With HSE06 hybrid DFT, we obtain for Sc on Si's site next to vanadium (V, which isn't a vacancy) on Si's site in 4H-SiC (P63mc) (4H polytype, charge -1, spin 1/2, on the quasi-cubic site of Si and the quasi-cubic site of Si, about C1 symmetry, nucleus: Si with 4 C at 1.83 to 1.91 Å, 3.09 Å from the atom with the most spin) (remark: the isotropic part lacks core polarization) a principal ²⁹Si hyperfine value (smallest in size) of -30.4 MHz, a principal ²⁹Si hyperfine value (middle in size) of -30.8 MHz and a principal ²⁹Si hyperfine value (largest in size) of -35.8 MHz.